compound; space group; case; theory; remark; result; lab value
Bi3 La4 Se1; P2/c; -; r2SCAN+rVV10, with independent particles; -; "film's extinction coefficient k at 193 nm 2.29; film's refractive index n at 193 nm 1.45"; -
Ga1 O8 V3; Cm; -; HSE06; -; "free path beyond which half of the heat is carried at 300 K by the Boltzmann equation in HSE06 21.3 nm; share of the heat-carrying phonons' scattering that is by four-phonon collisions at 300 K by the Boltzmann equation in HSE06 6.3 %"; -
Ge4 Sc1 Ti1 (113) surface; Amm2; -; r2SCAN; -; surface energy 1.15 J/m2; -
Magnéli phase V₆O₁₁ (010) surface; -; -; r2SCAN+rVV10; -; work function 4.77 eV; -
As1 In1 S1; Pnma; -; LDA; -; "shear modulus 18 GPa; Young's modulus 45 GPa"; -
Lu₂Hf₂O₇ (lutetium hafnate); C2/m; -; r2SCAN; -; "density 7.92 g/cm³; energy above competing phases 129 meV/atom; cohesive energy 7.47 eV/atom"; Lu2Hf2O7 (defect-fluorite, Fm-3m): density = 9.95 g/cm³
Nd4N2Cl3; P-3m1; -; vdW-DF3-opt2; -; volume 21.4 Å³/atom; -
La2 Ni2 Zn1; Immm; -; r2SCAN; -; "density 7.52 g/cm³; energy above competing phases 3 meV/atom; cohesive energy 4.05 eV/atom; states at Fermi level 0.77 per eV per atom"; -
Ge1 Hg1 Na2 Te4; I4̄; -; r2SCAN; -; bulk modulus 21 GPa; -
Li1 Mg6; R3̄; -; r2SCAN; -; bulk modulus 36 GPa; -
Ag2 Li1 Mg2; Cmcm; -; r2SCAN; -; "shear modulus 25 GPa; Young's modulus 65 GPa"; -
Al2 O5 Sn1; Cmcm; -; r2SCANh; -; "calculated least direct gap 5.13 eV; density 4.84 g/cm³; energy above competing phases 101 meV/atom"; -
Bi1 Fe1 O6 Sr1 Ti1 (011̄2) surface; R3; -; r2SCAN; may be polar; surface energy 1.00 J/m2; -
Ca1 Cr1 La1 Mo1 O6 (001) surface; Pc; -; r2SCAN; may be polar; surface energy 1.41 J/m2; -
Pt2InGa; P21/m; -; r2SCAN; -; "ratio of the second-greatest to the greatest of the three principal plasma energies 0.92; share of sunlight that a flat surface absorbs 38 %; transmittance of daylight through a film 10 nm thick 30 %; plasmonic quality −ε1/ε2 at 633 nm 0.18; reflectance at 633 nm 54 %; contrast of the reflectance between polarisations at 633 nm 33 points"; -
In4SbTe3; I4/mmm; (100) surface; r2SCAN+rVV10; -; surface energy 0.40 J/m2; -
orthorhombic ZnGeN2; Pna21; -; r2SCAN; -; "lattice thermal conductivity along a at 300 K by the Boltzmann equation in r2SCAN 62.34 W/(m K); lattice thermal conductivity along b at 300 K by the Boltzmann equation in r2SCAN 64.04 W/(m K); lattice thermal conductivity along c at 300 K by the Boltzmann equation in r2SCAN 68.51 W/(m K); free path beyond which half of the heat is carried at 300 K by the Boltzmann equation in r2SCAN 461.6 nm; mean lattice thermal conductivity with one isotope of each element at 300 K by the Boltzmann equation in r2SCAN 70.06 W/(m K); share of the heat-carrying phonons' scattering that is by four-phonon collisions at 300 K by the Boltzmann equation in r2SCAN 3.9 %"; -
zircon-type hafnium orthosilicate; -; -; PBE0; -; "electronic permittivity 3.52; lowest optical vibration at Γ 150 cm⁻¹; highest vibration at Γ, with the longitudinal shift 1119 cm⁻¹"; HfSiO4 (phase not stated): electronic permittivity = 3.8
CaBi; P63/mmc; -; derived from Eliashberg theory (on r2SCAN's linear response, with PBEsol's spin-orbit correction); -; thermodynamic critical field at 0 K 0 mT; -
Al1 Fe3 Sc2 (0001) surface; P6₃/mmc; -; r2SCAN; -; work function 3.38 eV; -
Sc2Rh3Ge5; C2/c; -; r2SCAN; -; bulk modulus 138 GPa; -
Nd₂Sn₂O₇ (neodymium stannate); Fd3̄m; -; r2SCANh; -; volume 13.5 Å³/atom; -
CdAl4As4S; R3m; -; r2SCAN; -; lattice thermal conductivity in its best direction at 300 K by the Boltzmann equation in r2SCAN 25.44 W/(m K); -
Ga6 Sc5 Zr5; Amm2; -; PBEsol, harmonic; -; "lowest optical phonon at Γ (negative if imaginary) by PBEsol -26 cm⁻¹; highest phonon at Γ without the LO shift by PBEsol 295 cm⁻¹; lowest phonon among the waves that double the cell (negative if imaginary) by PBEsol -20 cm⁻¹; most imaginary phonon (negative, or 0 if there is none) by PBEsol -26 cm⁻¹; top of the phonon spectrum by PBEsol 297 cm⁻¹"; -
Ca2 Sr1 Zn4; Immm; -; r2SCAN, for the best-conducting or the mean polarisation; above a zero of ε1 at 3.47 eV that is too damped to count; energy of the lowest plasmon for the best-conducting or the mean polarisation 10.37 eV; -
BaHgO2; R-3m; -; a thermal average over PBEsol's bands (fitted to HSE06's); -; electrons' conductivity mass on HSE06's bands 0.836 mₑ; -
Pb1 Pr2 Se4 (110) surface; I4̄2d; -; r2SCAN+rVV10; -; surface energy 0.73 J/m2; -
Cd1 Ga1 Sb1 Te1; R3m; -; r2SCAN's bands fitted to HSE06's (with spin-orbit coupling); -; band gap of the bands used, in HSE06 with spin-orbit coupling 0.59 eV; -
Ca5(BO3)3F; Cm; -; PBE0; -; net magnetic moment 0.00 μB/atom; -
CrB-type SrSi; Cmcm; -; anisotropic Eliashberg theory in PBEsol; -; superconducting temperature by anisotropic Eliashberg theory 0.0 K; -
Cu5 Ni3; Cmmm; -; r2SCAN; -; formation energy 0.05 eV/atom; -
Cu2 Mn1 S3; Fdd2; -; r2SCAN; -; "largest atomic moment 3.64 μB; magnetisation 0.32 T; size of the spin polarisation at Fermi level 91 %; lead of parallel spins over the best other order 58 meV per magnetic atom"; -